According to harmonic transition-state theory on rev-vdW-DF2, the reaction Ru(CH2CHCHCH2)(PhEt)* + O* → Ru(CH2CHCHCH)(PhEt)* + OH* on Ru(10-11) (PhEt: ethylbenzene) (remark: this method missed its lab check on barriers) has a log₁₀(k1/s⁻¹), forward step, per site with θ = 1 for each adsorbed reactant, T = 200 °C of -1.9, a log₁₀(k1/s⁻¹), forward step, per site with θ = 1 for each adsorbed reactant, T = 300 °C of 0.7, a log₁₀(k1/s⁻¹), forward step, per site with θ = 1 for each adsorbed reactant, T = 400 °C of 2.6 and a log10(k_rev/s⁻¹) at 300 °C, per site at unit coverages of 5.2.

At the harmonic transition-state theory on r²SCAN+rVV10//rev-vdW-DF2 level, the reaction MoCp(CO)2(NO)* → MoCp(CO)(NO)* + CO* on Mo(110) precovered with 11.4 H per nm² (slab area 1.75 × 10⁻¹⁴ cm² per cell) (remark: the same calculation in rev-vdW-DF2 missed its lab check on clean surfaces' barriers; an adsorbed state may be short-lived; the barrier may be too high, as the path starts above the reactants' lowest state; may be too fast, as any rise to the separated fragments isn't counted) shows a log10 kf(200 °C) in s⁻¹ of -0.1, a log10 kf(300 °C) in s⁻¹ of 2.2 and a log10 kf(400 °C) in s⁻¹ of 3.8.

At the harmonic transition-state theory on r²SCAN+rVV10//rev-vdW-DF2 level, the reaction acac* + N2H4* → Hacac* + NH2NH* on Rh(211) (Hacac: acetylacetone (enol), acac: acetylacetonate) (remark: the same calculation in rev-vdW-DF2 missed its lab check on barriers; a lower minimum lies just before the saddle; the slab's lower magnetic state isn't used) shows a log₁₀(k1/s⁻¹), forward step, per site with θ = 1 for each adsorbed reactant, T = 200 °C of 7.5, a log₁₀(k1/s⁻¹), forward step, per site with θ = 1 for each adsorbed reactant, T = 300 °C of 8.1 and a log₁₀(k1/s⁻¹), forward step, per site with θ = 1 for each adsorbed reactant, T = 400 °C of 8.6.